{"formula": "YPb3", "sg": "Pm-3m", "xc": "GGA-PBEsol", "remark": "doubtful", "N(E) within ~0.2 eV of EF [states/eV per atom]": 0.532, "average Fermi velocity [10⁵ m/s]": 6.126}
{"formula": "monoclinic PtPdNi2Ge4", "sg": "Pm", "case": "-2.4% biaxial strain in the (001) plane", "xc": "GGA-PBE", "N(E) within ~0.2 eV of EF [states/eV per atom]": 0.298}
{"formula": "orthorhombic CuAuSn8", "sg": "C222", "xc": "GGA-PBE", "N(E) within ~0.2 eV of EF [states/eV per atom]": 0.482}
{"formula": "monoclinic NbW3CN3", "sg": "Cm", "case": "+3% biaxial strain in the (001) plane", "xc": "GGA-PBEsol", "N(E) within ~0.2 eV of EF [states/eV per atom]": 0.374, "energy difference ΔE with respect to the unstrained lattice [meV atom⁻¹]": 46.95, "average in-plane stress (σxx + σyy)/2 (tensile > 0) [GPa]": 23.41}
{"formula": "beta-Nb2N", "case": "-3.6% biaxial strain in the (0001) plane, other dimensions held", "xc": "revTPSS", "remark": "doubtful: the k-mesh, or the interpolation on it, may be too coarse", "N(E) within ~0.2 eV of EF [states/eV per atom]": 0.334}
{"formula": "trigonal RuCoNiSi6", "sg": "P3m1", "case": "+0.75% shear strain between [11-20] and [0001]", "xc": "optB88-vdW", "N(E) within ~0.2 eV of EF [states/eV per atom]": 0.362}
{"formula": "trigonal Ga2AlNAs2", "sg": "P3m1", "case": "+1.5% biaxial strain in the (0001) plane", "xc": "GGA-PBE", "N(E) within ~0.2 eV of EF [states/eV per atom]": 0.100, "energy difference ΔE with respect to the unstrained lattice [meV atom⁻¹]": 3.526, "average in-plane stress (σxx + σyy)/2 (tensile > 0) [GPa]": 2.132}
{"formula": "Laves phase RbBi2", "case": "on the lattice of CsBi2", "xc": "GGA-PBEsol", "remark": "doubtful", "N(E) within ~0.2 eV of EF [states/eV per atom]": 0.657}
{"formula": "orthorhombic Ru2Pt", "sg": "Immm", "xc": "SCAN", "N(E) within ~0.2 eV of EF [states/eV per atom]": 0.756, "average Fermi velocity [10⁵ m/s]": 5.194}
{"formula": "FeCoPt", "sg": "Imm2", "xc": "WC", "N(E) within ~0.2 eV of EF [states/eV per atom]": 1.114, "average Fermi velocity [10⁵ m/s]": 2.736, "spin polarization near the Fermi level [%]": -60.94, "highest spin moment of any atom [μB]": 2.732}
{"formula": "hexagonal InVP2Br2", "sg": "P-6m2", "xc": "PBE+D3(BJ)", "N(E) within ~0.2 eV of EF [states/eV per atom]": 0.583}
{"formula": "trigonal Ti2PtSe2Te4", "sg": "P3m1", "case": "-4.5% uniaxial strain along [11-20]", "xc": "optB88-vdW", "N(E) within ~0.2 eV of EF [states/eV per atom]": 0.438}
{"formula": "orthorhombic Ta2TiSi6", "sg": "C222", "xc": "r²SCAN", "N(E) within ~0.2 eV of EF [states/eV per atom]": 0.230}
{"formula": "Hf2TiSe6", "sg": "P-3m1", "case": "+0.8% biaxial strain in the (11-20) plane", "xc": "GGA-PBEsol", "remark": "doubtful", "N(E) within ~0.2 eV of EF [states/eV per atom]": 0.151}
{"formula": "Ba2RuTaO6", "sg": "Fm-3m", "xc": "r²SCAN", "N(E) within ~0.2 eV of EF [states/eV per atom]": 0.343, "spin polarization near the Fermi level [%]": -99.88, "highest spin moment of any atom [μB]": 0.768}
{"formula": "LaRhGe3", "sg": "I4mm", "case": "+3% biaxial strain in the (110) plane", "xc": "r²SCAN", "N(E) within ~0.2 eV of EF [states/eV per atom]": 0.295, "energy difference ΔE with respect to the unstrained lattice [meV atom⁻¹]": 19.12, "average in-plane stress (σxx + σyy)/2 (tensile > 0) [GPa]": 5.083}